DFT results

At the DD-PBE0 on HSE06 geometries level, B on Si's site next to In on Si's site in diamond cubic Si (Fd-3m) (charge -1, spin 1/2, about C3v symmetry, nucleus: Si with 3 Si at 2.32 to 2.35 Å and 1 In at 2.56 Å, 4.19 Å from the atom with the most spin, mean of 3 alike) shows an atomic spin population (Voronoi partitioning) of 0.022 electrons.